Simulation summary

- C4H15B11Br6Pb in P-1: r2SCAN+rVV10 ΔEf -0.31 eV/atom